Computed values

r²SCAN run on Ti5TaAl6 (Cmmm), neutral Ti vacancy (next to 8 Al and 4 Ti), 36-atom cell finished: density of states within about 0.4 eV of the Fermi level = 0.732 states/eV per atom